First-principles data

Crystal & Space group & Case & Functional & Remark & Result \\
\hline
L12 TiCo3 & Pm-3m & +0.75% uniaxial strain along [111] & DFT-r2SCAN & doubtful & magnetic moment 0.7 μB per atom \\
Sc4BP2 & I4/mmm & - & PET-OMAD-S (machine-learned potential) & - & heat of formation -0.8 eV/atom \\